{"formula": "rhombohedral Sr₂Ni₁₇", "sg": "R3̄m", "xc": "r2SCAN", "enthalpy of formation [eV atom⁻¹]": 0.0}
{"formula": "rhombohedral FeTc₃O₁₂", "sg": "R3c", "xc": "r2SCAN", "enthalpy of formation [eV atom⁻¹]": -1.5}
{"formula": "LiTlUSe3", "sg": "Cmcm", "xc": "r²SCAN+rVV10", "Se 4p orbital occupancy per atom": 4.5, "centre of gravity of the occupied Se 4p states with respect to the top of the valence band [eV]": -2.36}
{"formula": "monoclinic (NH₄)₂HAsO₄", "sg": "P2₁/c", "xc": "r²SCAN+rVV10", "shortest H–O bond length [Å]": 1.01, "shortest N–H bond length [Å]": 1.03, "shortest As–O bond length [Å]": 1.68}
{"formula": "tetragonal TbRhSi₃", "sg": "I4mm", "xc": "r2SCAN", "absorption cross section per unit volume of a small sphere in water from 400 to 700 nm [μm²/μm³]": 12, "absorption cross section per unit volume of a small sphere in water from 700 to 1350 nm [μm²/μm³]": 4.6}
{"formula": "rhombohedral TlIn₂GaF₆", "sg": "R3̄", "xc": "r2SCAN", "splitting of the top two valence bands [eV]": 0.73}
{"formula": "orthorhombic Sr₄Zn₃Al", "sg": "Pmm2", "xc": "r2SCAN", "Zn 3d orbital occupancy per atom": 10, "zinc 3d band centre (filled states only, Fermi level at zero) [eV]": -7.29, "Al 3p orbital occupancy per atom": 3.5, "aluminum 3p band centre (filled states only, Fermi level at zero) [eV]": -1.36}
{"formula": "tetragonal Rb₂MgCrF₆", "sg": "I4/mmm", "xc": "r²SCAN+U", "mean Bader basin volume V_Bader of Rb [Å^3]": 21.8, "mean Bader basin volume V_Bader of Mg [Å^3]": 4.5, "mean Bader basin volume V_Bader of Cr [Å^3]": 10.1, "mean Bader basin volume V_Bader of F [Å^3]": 13.9}
{"formula": "tetragonal Li₆ZnO₄", "sg": "P4₂/nmc", "xc": "r2SCAN", "splitting of the top two valence bands [eV]": 0.02}
{"formula": "tetragonal V₅Mo₄Ni", "sg": "P4/mmm", "xc": "r2SCAN", "hyperbolic window width [eV]": 0.00, "average imaginary part of the interband relative permittivity (800–2500 nm)": 65}
{"formula": "orthorhombic MnNi₁₄Ir", "sg": "Amm2", "xc": "r2SCAN", "manganese electric field gradient (Vzz) [×10²¹ V/m²]": -1.78, "EFG asymmetry (Mn)": 0.57, "magnitude of the Mn quadrupole coupling constant [MHz]": 14.2, "highest zero-field quadrupole resonance frequency of the Mn nuclei [MHz]": 4.03}
{"formula": "C15H16O2S", "sg": "P-1", "xc": "r²SCAN+rVV10", "hole band mass in a direction inclined at 17° to [100] [m₀]": 9.7, "effective mass of holes at 17° to the ac-plane normal [m₀]": 22}